First-principles data

Q: What does transition-state theory on r²SCAN+rVV10 give for the reaction Zn (adatom) + Al (top layer) → Zn (top layer) + Al (adatom) (an adatom's exchange into the top layer) on AlAs(110) surface without adsorbates (lateral cell area of 1.36 nm²) (remark: not checked against measurements)?
A: The log10[k(400 °C)/s⁻¹] is 1.0, the log10[k(550 °C)/s⁻¹] is 3.1 and the log10[k(700 °C)/s⁻¹] is 4.6.

Q: What does transition-state theory on RPBE//r²SCAN+rVV10 give for the reaction O-H* + AlMe2(OiPr) → O-AlMe2* + iPrOH (first ligand exchange) on hydroxylated α-Al2O3(0001), with 15.3 bridging OH per nm² (1.37 nm² cell) (remark: r2SCAN+rVV10 missed its lab check on barriers; the products lie above the transition state)?
A: The decadic logarithm of the unimolecular rate constant (s⁻¹) for reaction of the adsorbed complex at 100 °C is 5.2, the decadic logarithm of the unimolecular rate constant (s⁻¹) for reaction of the adsorbed complex at 200 °C is 6.7, the decadic logarithm of the unimolecular rate constant (s⁻¹) for reaction of the adsorbed complex at 300 °C is 7.7 and the decadic logarithm of the unimolecular rate constant (s⁻¹) for reaction of the adsorbed complex at 400 °C is 8.5.

Q: What does transition-state theory on ωB97M-V//r²SCAN+rVV10 with a CCSD(T) cluster correction give for the etch step (*O)3Si(OH) + HF(g) + MeOH(g) → (*O)3SiF + CH3OH(g) + H2O(g) (HF replacing OH, with MeOH as the proton's relay) on hydroxylated α-cristobalite SiO2(101) surface with a single-silanol density of 4.9 OH/nm² (A = 1.63 nm² per surface cell) (remark: r2SCAN+rVV10 missed its lab check on barriers; the products lie above the transition state)?
A: The common logarithm of the elementary-step rate constant in s⁻¹ at 25 °C, referenced to the adsorbed state is -5.5, the common logarithm of the elementary-step rate constant in s⁻¹ at 250 °C, referenced to the adsorbed state is 1.8 and the common logarithm of the elementary-step rate constant in s⁻¹ at 600 °C, referenced to the adsorbed state is 5.7.

Task: estimate the transition-state theory on HSE06-D3(BJ)//r²SCAN+rVV10 with a ωB97M-V cluster correction result for the reaction GeCl2(g) + Cl* → GeCl3* (insertion in a surface bond) at a surface Si atom on Cl-covered Si(111) (1.15 nm² cell) (remark: not checked against measurements).
Answer: decadic logarithm of the unimolecular rate constant (s⁻¹) for reaction of the adsorbed complex at 800 °C 3.1 and decadic logarithm of the unimolecular rate constant (s⁻¹) for reaction of the adsorbed complex at 1000 °C 4.4